First-principles data

## tetragonal LiScO2 (lithium scandium oxide) (P41212)
MACE-MPA-0 (machine-learned potential) results
lowest optical phonon at the zone centre (negative if imaginary): 35.13 cm⁻¹

## rhombohedral Al2AsSb (R3m), +4.5% shear strain between [1-100] and [0001]
PBE+D3(BJ) results
lowest optical phonon at the zone centre (negative if imaginary): 57.01 cm⁻¹

## C15 CaPd2
SevenNet-l3i5 (machine-learned potential) results
lowest optical phonon at the zone centre (negative if imaginary): 60.35 cm⁻¹

## monoclinic HfMoO5 (C2/m)
PET-OMat-S (machine-learned potential) results
lowest optical phonon at the zone centre (negative if imaginary): 52.83 cm⁻¹

## rhombohedral germanium(II) telluride, +0.75% biaxial strain in the (0001) plane
revPBE results
lowest optical phonon at the zone centre (negative if imaginary): 104.8 cm⁻¹

## Si5Ge3 (P-43m)
PBE+D2 results
lowest optical phonon at the zone centre (negative if imaginary): 92.97 cm⁻¹

## rhombohedral GaAl4N5 (R3m)
GGA-PBEsol results
lowest optical phonon at the zone centre (negative if imaginary): 109.2 cm⁻¹
mean electronic relative permittivity: 4.859
long-wavelength refractive index (mean over directions): 2.204
birefringence (extraordinary less ordinary index): -0.003

## cubic CaSrSn2O6 (Fm-3m)
GGA-PBE results
lowest optical phonon at the zone centre (negative if imaginary): -211.8 cm⁻¹

## trigonal MgCuO2 (P3m1)
PET-OMat-S (machine-learned potential) results
lowest optical phonon at the zone centre (negative if imaginary): 98.37 cm⁻¹

## hexagonal WC (P-6m2)
GGA-PBEsol results
lowest optical phonon at the zone centre (negative if imaginary): 589.4 cm⁻¹

## monoclinic Cd2Zn2S3Se (Pm)
Stillinger-Weber (force field) results
lowest optical phonon at the zone centre (negative if imaginary): 89.23 cm⁻¹

## cubic Al3In (Pm-3m), +1.5% biaxial strain in the (111) plane
r²SCAN results
lowest optical phonon at the zone centre (negative if imaginary): 78.11 cm⁻¹

## tetragonal RbKHgO2 (I4mm), +1.2% uniaxial strain along [001]
GGA-PBE results
lowest optical phonon at the zone centre (negative if imaginary): 63.75 cm⁻¹
mean electronic relative permittivity: 3.026
long-wavelength refractive index (mean over directions): 1.739
birefringence (extraordinary less ordinary index): 0.223

## rhombohedral ThGa2C (R-3m)
MACE-MPA-0 (machine-learned potential) results
lowest optical phonon at the zone centre (negative if imaginary): -230.7 cm⁻¹

## hexagonal HgZnS2 (P63mc)
Stillinger-Weber (force field) results
lowest optical phonon at the zone centre (negative if imaginary): 39.01 cm⁻¹

## trigonal In6PAs5 (P3m1), +1.2% biaxial strain in the (0001) plane
GGA-PBEsol results
lowest optical phonon at the zone centre (negative if imaginary): 27.93 cm⁻¹

## tetragonal AgInS2 (silver indium disulfide) (I-42d), on the lattice of AgInSe2
MACE-MPA-0+D3(BJ) (machine-learned potential) results
lowest optical phonon at the zone centre (negative if imaginary): 41.46 cm⁻¹

## NbS2 (niobium(IV) sulfide), 2D slab, +1.5% biaxial strain in its plane
GFN1-xTB (tight binding) results
lowest optical phonon at the zone centre (negative if imaginary): 177.9 cm⁻¹

## tetragonal LiAlCl4 (lithium aluminium chloride) (P-42c)
GGA-PBE results
lowest optical phonon at the zone centre (negative if imaginary): 40.16 cm⁻¹

## orthorhombic Na2SrCdSb2 (Pmc21)
r²SCAN results
lowest optical phonon at the zone centre (negative if imaginary): 46.45 cm⁻¹

## rhombohedral CdAl4As4S (R3m)
GGA-PBEsol results
lowest optical phonon at the zone centre (negative if imaginary): 38.65 cm⁻¹

## trigonal Mo2SeTe3 (P3m1), -1% uniaxial strain along [11-20]
PBE+D3(BJ) results
lowest optical phonon at the zone centre (negative if imaginary): 30.89 cm⁻¹

## cubic GeSi7 (P-43m), -2% uniaxial strain along [111]
Tersoff (force field) results
lowest optical phonon at the zone centre (negative if imaginary): 202.6 cm⁻¹

## trigonal Ga2CS (P3m1)
LDA results
lowest optical phonon at the zone centre (negative if imaginary): 98.62 cm⁻¹

## orthorhombic SiGe (Imm2), -1% biaxial strain in the (001) plane
Tersoff (force field) results
lowest optical phonon at the zone centre (negative if imaginary): 113.7 cm⁻¹

## trigonal tellurium (P3221), -1.6% uniaxial strain along [1-100]
revPBE results
remark: doubtful: the differences between the cells may be largely numerical noise or rounding
lowest optical phonon at the zone centre (negative if imaginary): 80.29 cm⁻¹

## C11b moly disilicide
SevenNet-0 (machine-learned potential) results
lowest optical phonon at the zone centre (negative if imaginary): 185.1 cm⁻¹

## ZnCuMn4O8 (F-43m)
MACE-MPA-0 (machine-learned potential) results
lowest optical phonon at the zone centre (negative if imaginary): -283.6 cm⁻¹

## 2H-carborundum
optB88-vdW results
lowest optical phonon at the zone centre (negative if imaginary): 261.0 cm⁻¹

## trigonal HgMg2S2Se (P3m1)
GGA-PBEsol results
lowest optical phonon at the zone centre (negative if imaginary): 32.05 cm⁻¹

## rhombohedral Zn2HfSnO6 (R3)
SevenNet-0 (machine-learned potential) results
lowest optical phonon at the zone centre (negative if imaginary): 78.54 cm⁻¹

## tetragonal Ba3HfZr2O9 (P4/mmm)
MACE-MPA-0 (machine-learned potential) results
lowest optical phonon at the zone centre (negative if imaginary): 65.01 cm⁻¹